DFT results

Calculations on ZrGeSb (P4/nmm) (spin-orbit: if heavy) with Ziman's formula (on r2SCAN's electron-phonon coupling, with PBEsol's spin-orbit correction) yield a rise of the phonon-limited resistivity with temperature at 300 K in r2SCAN, with any correction for spin-orbit coupling of 0.363 % per K. Calculations on ordered Hf₀.₅Zr₀.₅N (R3̄m) with PBEsol yield a logarithmic mean energy of the phonons that couple of 29.4 meV, a London penetration depth without defects of 31 nm, a coherence length without defects of 113 nm, a spread of the superconducting gap over the Fermi surface of 42 % and a product of λ and the phonons' mean square energy of 1094 meV². Calculations on wurtzstannite Cu₂ZnSiSe₄ with Boltzmann equation in r2SCAN yield a share of the lattice thermal conductivity that is tunnelling between modes at 300 K by the Boltzmann equation in r2SCAN of 2.84 %, a ratio of the best direction's lattice thermal conductivity to the worst's at 300 K by the Boltzmann equation in r2SCAN of 1.27, a lattice thermal conductivity in its worst direction at 300 K by the Boltzmann equation in r2SCAN of 4.31 W/(m K), a mean width of the phonons, as a share of their frequency, at 300 K by the Boltzmann equation in r2SCAN of 2.15 % and a mean lattice thermal conductivity in r2SCAN at 300 K of 4.9 W/(m K). Calculations on V6MoMn (P4/mmm) with r2SCAN, for the best-conducting or the mean polarisation (remark: above a zero of ε1 at 1.42 eV that is too damped to count) yield an energy of the lowest plasmon for the best-conducting or the mean polarisation of 10.64 eV. Calculations on Zr₃Cu₂Zn (Fd3̄m) with r2SCAN yield a width of the hyperbolic range of photon energy of 0.00 eV, a chroma C* of 10, a lightness L* of 83, a redness a* of -3, a yellowness b* of 10 and a least plasma energy over polarisations of 2.33 eV. Calculations on Rh₃CdB (Pm3̄m) with r2SCAN yield a bulk modulus of 203 GPa. With HSE06, we obtain for langasite-type Sr₃Ga₃TaSi₂O₁₄ (temperature: 300) a lattice thermal conductivity in its best direction at 300 K by the Boltzmann equation in HSE06 of 2.01 W/(m K), a mean lattice thermal conductivity with one isotope of each element at 300 K by the Boltzmann equation in HSE06 of 1.50 W/(m K), a share of the heat-carrying phonons' scattering that is by four-phonon collisions at 300 K by the Boltzmann equation in HSE06 of 20.3 %, a free path beyond which half of the heat is carried at 300 K by the Boltzmann equation in HSE06 of 7.7 nm, a lattice thermal conductivity along a at 300 K by the Boltzmann equation in HSE06 of 1.23 W/(m K) and a lattice thermal conductivity along b at 300 K by the Boltzmann equation in HSE06 of 1.23 W/(m K). With r2SCAN+rVV10, we obtain for Nb3SbTe3 (P63/m) a magnetic moment of 0.0 μB per atom. With r2SCAN with the coupling to phonons, we obtain for ScRhSi₂ (Pnma) a Sommerfeld coefficient γ in r2SCAN, with any correction for spin-orbit coupling of 1.87 mJ/(mol K²). Experiment gives HfGeO4 (I41/a) a bulk modulus of 242 GPa. Calculations on scheelite-type HfGeO₄ with r2SCAN, Reuss's bound at 300 K yield a Reuss bulk modulus at 300 K by r2SCAN of 227.4 GPa. Calculations on ScTi3N4 (R-3m) with r2SCAN yield a density of 5.14 g/cm³, an energy above competing phases of 3 meV/atom, a cohesive energy of 6.65 eV/atom and a states at Fermi level of 0.34 per eV per atom. With HSE06, we obtain for BiSe₂ (C2/m) a calculated band gap of 1.3 eV. With r2SCAN with the coupling to phonons, we obtain for SrGe2 (P-3m1) a Sommerfeld coefficient γ in r2SCAN of 0.76 mJ/(mol K²). With r2SCAN0, we obtain for PrHfF₇ (P2₁) (remark: without LO-TO splitting) a highest zone-center phonon of 651 cm⁻¹. With PBEsol, we obtain for the (10-10) surface of NbVInC (P-3m1) a surface energy of 1.9 J/m². With r2SCAN, we obtain for Ti₃PtC₂ (0001) (P6₃/mmc) a surface energy of 2.0 J/m².